Computed values

hexagonal Ti₃Ru₃As₂P [P-62m, No. 189]
functional: r2SCAN+rVV10
V/N: 14.3 Å³/atom

orthorhombic Y₃Ge₇ [Cmmm, No. 65]
functional: r²SCAN
width of the photon-energy range with indefinite permittivity: 0.00 eV
CIELAB chroma: 3
color coordinate L*: 83
a*: 2
b*: 1
lowest plasma energy ħω_p over all polarisations: 2.74 eV

half-Heusler ScNiBi
functional: r²SCAN
K0: 99 GPa

orthorhombic Ga₄Al₂P₄S₃ [Cmc2₁, No. 36]
functional: r2SCANh
remark: without LO-TO splitting
top zone-centre optical mode: 522 1/cm

monoclinic Co₂Fe₄TeSe₅(001) [Pm, No. 6]
functional: r²SCAN
surface energy γ: 0.05 J/m2

orthorhombic ordered Ge₀.₇₅Si₀.₂₅O₂(013) [Immm, No. 71]
functional: r²SCAN
surface energy γ: 1.44 J/m2

monoclinic CaV₂O₄ [P2/c, No. 13]
functional: r2SCAN+U
D_calc: 4.08 g/cm³
energy relative to the most stable decomposition products: 23 meV per atom

monoclinic Sc₃C₄(010) [P2/c, No. 13]
functional: r²SCAN
work function φ: 2.42 eV

LiNi4O8 [C2/m], gap: own, wavelength: 365, period: 100, width: 30, height: 150
functional: r2SCAN+U, with independent particles
n (film, λ = 365 nm): 2.71
imaginary part of the film's refractive index at 365 nm: 2.48

TaMoRe2 [Fm-3m]
functional: r²SCAN
ratio of the second-largest to the largest principal plasma energy: 1
flat-surface solar absorptance: 35 %
luminous transmittance in daylight (10 nm film): 24 %
plasmonic quality factor −ε1/ε2 at 633 nm: 0.27
reflectivity at 633 nm: 56 %
polarization contrast in reflectance at 633 nm: 0 points

monoclinic AlSbO₄ [P2₁/c, No. 14]
functional: r²SCAN
degree of cancellation of the positive thermal expansivity contribution by negative-γ phonon modes at room temperature (r2SCAN meta-GGA): 0.00 %
orientationally averaged coefficient of linear thermal expansion αL at room temperature from fully quasiharmonic r²SCAN calculations: 5.2 10⁻⁶/K

orthorhombic Ag₂CdSiTe₄ [Pmn2₁, No. 31]
functional: HSE
calculated smallest direct band-gap energy Eg,dir: 1.16 eV

trigonal NiWSe₂Cl₂ [P3m1, No. 156], temperature: 300, mass of: Ni, mass: 140.0
functional: Boltzmann equation in r2SCAN+rVV10, with Ni's mass set to 140
remark: without scattering by spins
κL along b at room temperature (r2SCAN, phonon BTE, modified mass for one element): 28.15 W/m-K
r²SCAN Boltzmann transport lattice thermal conductivity κ_lat along c at room temperature with an artificial mass for one element: 0.63 W/m-K

RuO(OH) [Pmn21], double counting: following, bands: r2scan, kelvin: 600
functional: r2SCAN+DMFT at 600 K
change in resistivity ρ on lowering the assumed scattering rate from Γ to Γ/10: 40 %
paramagnetic-state electron thermal conductivity at 600 K from dynamical mean-field theory: 4.5 W/m-K

rhombohedral Co₃Al₂Ge₂ [R-3m, No. 166]
functional: r²SCAN
net spin moment: 0.00 μB per atom

Ni3O4 [Cmmm]
functional: r2SCAN+U
net spin moment: 0.00 μB per atom

cubic TlNi₈F₂₄ [Pm-3, No. 200], wavelength: 555, thickness: 200
functional: r2SCAN, from the optical spectrum
plasma frequency ωp of the free electrons: 2.13 eV

ZnB12C2 [Imma]
functional: r²SCAN
E_f: -0.03 eV atom⁻¹

orthorhombic LiMnO₄ [Cmcm, No. 63]
functional: r²SCAN
D_calc: 2.93 g/cm³
energy relative to the most stable decomposition products: 146 meV per atom
E_coh per atom: 4.20 eV atom⁻¹

monoclinic TiSnF₆ [C2, No. 5]
functional: GGA-PBEsol
D_calc: 3.81 g/cm³
energy relative to the most stable decomposition products: 9 meV per atom

fluorite-type CuAl₂, spin-orbit: if heavy
functional: r²SCAN
electrical resistivity of a square nanowire 8 nm wide at room temperature (r2SCAN, with any SOC correction): 13.4 μΩ-cm
electron thermal conductivity ke at room temperature: 180 W/m-K

LuGeAsTe4 [Pnma]
functional: HSE
calculated bandgap energy: 0.60 eV

orthorhombic Ba₃Pt₄As₄ [Immm, No. 71]
functional: r²SCAN
V/N: 23.9 Å³/atom

Ag5Mn4Ga5CrTe15 [Cm]
functional: HSE
calculated bandgap energy: 0.79 eV

ErGaO3 [Pnma]
functional: r²SCAN
K0: 208 GPa

rhombohedral Y₂Cu₉Zn₈ [R-3m, No. 166]
functional: phonons alone in r2SCAN, at 300 K
electron λ_mfp (300 K, r2SCAN): 7.1 nm

rhombohedral Pt₄SnGe₃Te₄(2-1-13) [R3, No. 146]
functional: r2SCAN+rVV10
remark: may be polar
surface energy γ: 1.15 J/m2

cubic ZrRhAs [F-43m, No. 216], temperature: 300
functional: Boltzmann equation in r2SCAN
r2SCAN direction-averaged lattice thermal conductivity κL at room temperature: 23.2 W/m-K
lowest principal lattice thermal conductivity at room temperature from the phonon Boltzmann equation with r2SCAN force constants: 23.16 W/m-K
lattice thermal conductivity anisotropy ratio κ_max/κ_min at room temperature (BTE, r2SCAN): 1.00
average relative linewidth ⟨Γ/ω⟩ at room temperature from the r2SCAN phonon Boltzmann equation: 0.31 %
fraction of the phonon thermal conductivity carried by interband tunneling at room temperature (r2SCAN BTE): 0.37 %

rhombohedral LiBeSb [R3m, No. 160]
functional: HSE
calculated bandgap energy: 1.49 eV

tetragonal Nb₂WO₆ [P4₂/mnm, No. 136]
functional: r²SCAN
spectral width of the transparent region above the lowest plasmon frequency: 1.03 eV
width of the photon-energy range with indefinite permittivity: 0.69 eV
CIELAB chroma: 11
color coordinate L*: 67
a*: 3
b*: 11

cubic MgMoOs₂ [Fm-3m, No. 225]
functional: r2SCAN+rVV10
E_f: 0.07 eV atom⁻¹

trigonal YScO₂S [P3m1, No. 156], temperature: 300, grain: 20
functional: Boltzmann equation in r2SCAN
r2SCAN BTE lattice thermal conductivity at room temperature, averaged over x, y and z: 9.06 W/m-K
lowest principal lattice thermal conductivity at room temperature from the phonon Boltzmann equation with r2SCAN force constants: 7.05 W/m-K
lattice thermal conductivity anisotropy ratio κ_max/κ_min at room temperature (BTE, r2SCAN): 1.43
average relative linewidth ⟨Γ/ω⟩ at room temperature from the r2SCAN phonon Boltzmann equation: 1.86 %
fraction of the phonon thermal conductivity carried by interband tunneling at room temperature (r2SCAN BTE): 1.89 %
r2SCAN orientationally averaged lattice thermal conductivity κ_lat for 20 nm grains at room temperature: 4 W/m-K